First-principles data

At the transition-state theory on r2SCAN+rVV10 (no better than guessing on published processes) level, the initial uptake of (benzene)(1,3-cyclohexadiene)ruthenium after the inhibitor (dimethylamino)trimethylsilane (100 Pa; a full layer wherever it stays) on pristine Ru(0001) against a methylated amorphous SiO2 model of SiOCH bearing 2.8 Si-CH3 and 1.4 OH groups per nm² (precursor at 10 Pa) (remark: this method missed its lab check on sticking probabilities; first steps on ideal surfaces, not a film's selectivity; one patch of a glass that a learned potential made; the limits are for a further step that takes 1 s or no time; the slab may have a lower form; this approach missed its lab check on selectivity; uptake on Ru(0001) may be too high; uptake on SiOCH may be too low) shows a lower bound on log10 of the ratio of uptake rates, Ru(0001) to SiOCH, at 250 °C of 17.1, a lower bound on log10 of the ratio of uptake rates, Ru(0001) to SiOCH, at 350 °C of 15.1, an upper limit of the log10 uptake-rate ratio Ru(0001)/SiOCH at 250 °C of 19.8 and an upper limit of the log10 uptake-rate ratio Ru(0001)/SiOCH at 350 °C of 19.5.